{"formula": "FeNi4", "sg": "Cmmm, No. 65", "xc": "DFT (r2SCAN)", "average formation energy E_f for a vacancy set [eV]": 1.61}
{"formula": "DyScPtCu", "sg": "Pmc21", "xc": "DFT (r2SCAN)", "elastic shear modulus [GPa]": 31, "elastic modulus [GPa]": 84}